DFT-LDA predicts that dinickel germanide (P6_3/mmc, no. 194) (at p = 6 GPa) has a density of states within about 0.2 eV of the Fermi energy of 0.583 states/eV per atom.

DFT-LDA predicts that CrB-type calcium monosilicide (Cmcm, no. 63) has a density of states within about 0.2 eV of the Fermi energy of 0.467 states/eV per atom and a mean Fermi velocity ⟨vF⟩ of 3.727 10⁵ m/s.

DFT (PBEsol) predicts that the Ti-Ta-Nb-Ru compound TiTa2NbRu4 (Cmmm, no. 65) (at p = 16 GPa) has a density of states within about 0.2 eV of the Fermi energy of 0.853 states/eV per atom.

rSCAN gives ZnGePAs (R3m, no. 160) a density of states within about 0.2 eV of the Fermi energy of 0.194 states/eV per atom and a mean Fermi velocity ⟨vF⟩ of 4.222 10⁵ m/s.

DFT (PBEsol) gives PtNi3GeSi3 (Pm, no. 6) (ε = +3% along [100], all other strain components zero) a density of states within about 0.2 eV of the Fermi energy of 0.294 states/eV per atom and a σ (uniaxial, tension positive) of 8.125 GPa.

DFT-LDA gives tantalum rhenium sulfide (TaReS4) (P-6m2, no. 187) a density of states within about 0.2 eV of the Fermi energy of 0.706 states/eV per atom and a maximum local spin moment of 0.000 μB.

DFT (PBE) predicts that CoNiGeSi (P2_1, no. 4) ((001) plane strained biaxially by +2%) has a density of states within about 0.2 eV of the Fermi energy of 0.470 states/eV per atom.

DFT-LDA gives tetragonal dimolybdenum nitride ((001) plane strained biaxially by +3.6%) a density of states within about 0.2 eV of the Fermi energy of 0.667 states/eV per atom.

LAK gives the Fe-Co-Ni compound Fe2CoNi (Pmmm, no. 47) (ε = +1% along [010], all other strain components zero) a density of states within about 0.2 eV of the Fermi energy of 0.792 states/eV per atom, a mean Fermi velocity ⟨vF⟩ of 3.486 10⁵ m/s, a spin polarization near the Fermi level of -68.79 % and a maximum local spin moment of 2.905 μB.

DFT (PBE) gives RuNiCu (I4mm) (+1% uniaxial strain along [100]) a density of states within about 0.2 eV of the Fermi energy of 1.292 states/eV per atom, a mean Fermi velocity ⟨vF⟩ of 2.724 10⁵ m/s, an energy relative to the unstrained structure of 0.755 meV atom⁻¹ and a σ (uniaxial, tension positive) of 1.767 GPa.

WC gives a sheet of niobium diselenide a density of states within about 0.2 eV of the Fermi energy of 0.871 states/eV per atom.

DFT (PBEsol) predicts that Ta3W2Ru5 (P2/m) has a density of states within about 0.2 eV of the Fermi energy of 0.624 states/eV per atom.

DFT (PBEsol) gives L12 TiZn3 a density of states within about 0.2 eV of the Fermi energy of 0.765 states/eV per atom, a mean Fermi velocity ⟨vF⟩ of 3.670 10⁵ m/s, a VRH shear modulus G of 50.75 GPa, a Hill-averaged Young's modulus of 132.9 GPa, a stiffness matrix element C11 of 146.1 GPa and a stiffness matrix element C12 of 101.0 GPa.

DFT (PBEsol) gives FeB-type hafnium monosilicide (sheared by +3% between the [010] and [100] axes) a density of states within about 0.2 eV of the Fermi energy of 0.219 states/eV per atom.

r2SCAN meta-GGA gives the Mo-Rh compound MoRh (R-3m, no. 166) (+2% equibiaxial strain in (0001), other strain components zero) a density of states within about 0.2 eV of the Fermi energy of 0.892 states/eV per atom and a mean Fermi velocity ⟨vF⟩ of 6.035 10⁵ m/s.

DFT (PBE) gives D022 niobium trialuminide (sheared by +0.75% between the [110] and [001] axes) a density of states within about 0.2 eV of the Fermi energy of 0.135 states/eV per atom, an energy relative to the unstrained structure of 0.288 meV atom⁻¹ and a shearing stress of 0.770 GPa.

MS2 gives SnGeSi (P3m1, no. 156) a density of states within about 0.2 eV of the Fermi energy of 0.015 states/eV per atom.

WC+SOC gives Li2AgGe (Fm-3m) a density of states within about 0.2 eV of the Fermi energy of 0.297 states/eV per atom and a mean Fermi velocity ⟨vF⟩ of 9.889 10⁵ m/s.

DFT (PBEsol) gives the Ca-Ta-Fe compound CaTaFe4 (F-43m, no. 216) ((001) plane strained biaxially by +2%) a density of states within about 0.2 eV of the Fermi energy of 0.748 states/eV per atom, a spin polarization near the Fermi level of 13.91 %, a maximum local spin moment of 1.747 μB and an average in-plane stress (σxx + σyy)/2 (tensile > 0) of 3.549 GPa.

DFT (PBEsol) predicts that Hg2Cd2O3Te (P4/mmm) (remark: doubtful) has a density of states within about 0.2 eV of the Fermi energy of 0.216 states/eV per atom.

r2SCAN meta-GGA gives rammelsbergite (nickel diarsenide) (Pnnm, no. 58) ((001) plane strained biaxially by -1.6%) a density of states within about 0.2 eV of the Fermi energy of 0.339 states/eV per atom, an energy relative to the unstrained structure of 5.820 meV atom⁻¹ and an average in-plane stress (σxx + σyy)/2 (tensile > 0) of -3.675 GPa.

rev-vdW-DF2 predicts that PbGe2SnTe5 (P3m1, no. 156) (+3% equibiaxial strain in (0001), other strain components zero) has a density of states within about 0.2 eV of the Fermi energy of 0.519 states/eV per atom and an average in-plane stress (σxx + σyy)/2 (tensile > 0) of 2.307 GPa.

DFT (PBE) predicts that TiMo (Cmmm) (+0.5% biaxial strain in the (001) plane) has a density of states within about 0.2 eV of the Fermi energy of 1.189 states/eV per atom, a mean Fermi velocity ⟨vF⟩ of 4.445 10⁵ m/s, an energy relative to the unstrained structure of 0.409 meV atom⁻¹ and an average in-plane stress (σxx + σyy)/2 (tensile > 0) of 1.227 GPa.

PW91 gives the Rh-Co compound RhCo2 (P-3m1, no. 164) a density of states within about 0.2 eV of the Fermi energy of 1.263 states/eV per atom, a mean Fermi velocity ⟨vF⟩ of 3.144 10⁵ m/s, a spin polarization near the Fermi level of -42.81 % and a maximum local spin moment of 1.845 μB.